rev-vdW-DF2 gives the reaction SiH4* → SiH3* + H* on Ru/Si-terminated CsCl-type RuSi(110) precovered with 8.2 Cl per nm² (0.97 nm² cell) (remark: this method missed its lab check on clean surfaces' barriers; the layer has a lower arrangement that the search missed; the surface itself rearranges; the layer rearranges into a higher form than its reference, and a lower one may exist; the search may have missed a lower arrangement of the layer) a difference in gas-referenced transition-state energy between the covered and clean surfaces (covered − clean) of 0.88 eV. rev-vdW-DF2 predicts that (CH3)3CNH2* → CH3C(CH2)(CH3)NH2* + H* on Ru(0001) with 2.9 trimethylenemethane units per nm² preadsorbed (1.02 nm² cell, tmm: trimethylenemethane) (remark: this method missed its lab check on clean surfaces' barriers; it binds differently on the clean surface) has a difference in gas-referenced transition-state energy between the covered and clean surfaces (covered − clean) of 1.42 eV.